Simulation summary

According to PBEsol+SOC, a substitutional Sb impurity at the Te site (Sb_Te) (10-fold site) in Tl₄PbTe₃ (I4/mcm, #140) (with 16.7% antimony) (remark: doubtful) has a total magnetic moment per cell of 0.103 μ_B and a maximum local spin moment of 0.013 μ_B.
At the DFT-r2SCAN level, a neutral Y-site vacancy (V_Y) in YCo₂Si₂ (I4/mmm, #139) (supercell of 25 atoms) shows a mean outward displacement of first-shell atoms from the defect site of -0.006 Å and a maximum host-atom displacement of 0.050 Å.